Simulation summary

Formula, Symmetry, System, Theory, Remark, Result
the reaction BH2N(C(CH3)(NCH3))(CH3)* → BHN(C(CH3)(NCH3))(CH3)* + H* on Ni(111), -, -, RPBE//rev-vdW-DF2, "a lower, chelated state may have been missed", barrier height from the adsorbed reactant to the transition state 0.00 eV
amorphous GeSe2, -, "one NH3 molecule, at one cell's lowest site, centred 2.62 Å from the nearest atom of the undisturbed glass, closest contact N to Ge 2.25 Å", PBE0-D3(BJ) on r2SCAN+rVV10 geometries, not checked against measurements; a learned potential made the glass, energy of solution from the gas phase (negative if energetically favourable) -0.57 eV
"single Pb atom on S-deficient freestanding monolayer 1T-SnS2, with a closest pair of S atoms removed from the top and bottom surfaces", -, -, RPBE on r2SCAN+rVV10 geometries, the same calculation in r2SCAN+rVV10 missed its lab check, "binding energy at the most stable site, relative to the free atom (positive = bound) 2.69 eV; ΔE_TS for atom permeation, referenced to the gas-phase atom -1.16 eV; ΔE_min (ref. adatom on pristine sheet) -0.85 eV; saddle-point energy for permeation through the sheet, relative to an adatom on the pristine sheet 0.68 eV"
ZrSi2, "Cmcm, No. 63", "Al substitutional on Zr (AlZr), chemical potentials bounded by the elemental phases or spontaneous vacancy formation, competing compounds not considered", optB86b-vdW on r2SCAN geometries, not checked against measurements, "Al impurity formation energy in the Zr-rich limit, referenced to bulk Al 3.83 eV; Al impurity formation energy in the Si-rich limit, referenced to bulk Al 1.82 eV"
reaction AlH3(N(CH3)3)* → AlH2(N(CH3)3)* + H* on Al-terminated θ-CuAl2(001) precovered with 0.5 iPr-amd per nm², -, "1.83 nm² cell, iPr-amd: N,N'-diisopropylacetamidinate", RPBE//rev-vdW-DF2, the clean surface's cell may differ in width, "transition-state destabilization relative to the clean surface, both energies referenced to the gas (positive = less stable) 0.10 eV"
a-In-Ga-O (cation ratio In:Ga = 1:2), -, "O atom (neighbours Ga at 1.84 Å (which has 4 O), In at 2.10 Å (6 O), In at 2.16 Å (5 O); 2.51 Å from the defect) at interstitial H (charge -1; as H on metal; nearest metals In at 1.8 Å, In at 1.9 Å, Ga at 2.6 Å, Ga at 3.0 Å and Ga at 3.1 Å)", HSE06 on r2SCAN geometries, such values missed their lab check; a learned potential made the glass; usually not the lowest form at this charge; includes a lasting rearrangement of the glass, nuclear quadrupole coupling constant C_Q of ¹⁷O 5.33 MHz; quadrupole asymmetry parameter η 0.45
gaseous Ru(CO)4(PH3), -, name: tetracarbonyl(phosphine)ruthenium, binary-encounter-Bethe (BEB) theory on G0W0 levels//ωB97X-D3(BJ), not checked against measurements, total electron-impact ionization cross section at 50 eV 21.1 Å²; total electron-impact ionization cross section at 70 eV 22.7 Å²; total electron-impact ionization cross section at 100 eV 22.6 Å²; total electron-impact ionization cross section at 200 eV 18.7 Å²; total electron-impact ionization cross section at 500 eV 11.3 Å²; total electron-impact ionization cross section at 1000 eV 6.96 Å²
one H2 molecule on free-standing pristine monolayer 1H-MoS2, -, dissociative chemisorption state, HSE06-D3(BJ) on r2SCAN+rVV10 geometries, "one such state, which may not be the lowest", computed gap between the highest occupied and lowest unoccupied states at Γ for a sheet supercell of 81 atoms 1.19 eV